DFT results

Calculations on WBSe3 (P-3m1) with TASK yield a calculated band-gap energy of 1.54 eV.

With r2SCANh, we obtain for Ag2HgSiTe4 (I-42m) a calculated E_g (direct) of 0.71 eV, a crystal density of 6.31 g/cm3 and a signed distance to the hull of all other phases (positive above) of 0 meV atom⁻¹.

Calculations on Zn3MnO4 (I-42m) (temperature: 300) with r2SCAN+U (remark: without scattering by spins) yield a phonon thermal conductivity κ_ph in the direction where it is highest, from the Boltzmann equation with r2SCAN+U at room temperature of 33.90 W m-1 K-1, an average lattice thermal conductivity of the isotopically pure crystal at room temperature (BTE, r2SCAN+U) of 35.64 W m-1 K-1, a lattice thermal conductivity along the a axis at room temperature from the Boltzmann transport equation with r2SCAN+U of 33.90 W m-1 K-1, a r2SCAN+U phonon thermal conductivity in the b direction at room temperature from the Boltzmann transport equation of 33.90 W m-1 K-1 and a phonon thermal conductivity in the c direction at room temperature from the BTE with r2SCAN+U force constants of 32.23 W m-1 K-1.

Calculations on ZnTaMo3O8 (P21) with r2SCAN+U yield a shear modulus μ of 53 GPa and a Young's modulus (Y) of 141 GPa.